Simulation summary

rhombohedral SnSe2 in R-3m, no. 166 by vdW-DF2 → B_0 23 GPa
monoclinic K2TlInSb2 in Cm, no. 8, lattice fixed to that of K2AlInSb2 by hybrid DFT (HSE06) → B_0 27 GPa
monoclinic Sc4SbTe3 in P2/c, no. 13 by MACE-MPA-0 (machine-learned potential) → B_0 58 GPa
Au3Sc3S3Te2Se in Cm by PET-OMAD-S (machine-learned potential) → B_0 50 GPa
monoclinic Pd8Sn3 in C2/m, no. 12 by DFT (r2SCAN) → B_0 159 GPa
monoclinic CaPtP6 in C2/m, no. 12 by DFT (PBEsol) → B_0 50 GPa
cubic Nb6NiPt in Pm-3, no. 200 by hybrid DFT (HSE06) → B_0 212 GPa
tetragonal Ag3ScGa2Se6 in I-4, no. 82 by PET-MAD-S 1.6 (machine-learned potential) → B_0 52 GPa
Au2NiSn in P4/mmm by GAM → B_0 103 GPa
cubic CaIn in Pm-3m, no. 221, lattice fixed to that of CaLi by hybrid DFT (HSE06) → B_0 20 GPa
rhombohedral Sc6TaO12 in R-3, no. 148 by SevenNet-l3i5 (machine-learned potential) → B_0 144 GPa
rhombohedral Ca4N2BrI in R-3m, no. 166 by PET-MAD-S 1.6 (machine-learned potential) → B_0 55 GPa